Crystal  Case  Functional  Remark  log10 of the forward rate constant in s⁻¹ at 200 °C, per site at unit coverages  log10 of the forward rate constant in s⁻¹ at 300 °C, per site at unit coverages  log10 of the forward rate constant in s⁻¹ at 400 °C, per site at unit coverages
the reaction Ir(MeCp)(cod)* + O* → Ir(cyclo[CCH2CH2CHCHCH2CH2CH])(MeCp)* + OH* on Ir(100)  cod: 1,5-cyclooctadiene  harmonic transition-state theory on rev-vdW-DF2  this method missed its lab check on barriers; a lower path, on which other bonds change too, may exist  7.1  8.1  8.9